PBEsol on HSE06 geometries predicts that substitutional Zn on the Al site in wurtzite AlN (charge +1, spin 1, about Cs symmetry, nucleus: Zn with 4 N at 1.92 to 2.15 Å, part of the defect, 2.12 Å from the atom with the most spin) (remark: the isotropic part lacks core polarization) has an isotropic hyperfine coupling constant of ⁶⁷Zn of -21.5 MHz and an axial component (A∥ − A_iso)/2 of the ⁶⁷Zn hyperfine tensor of -1.32 MHz.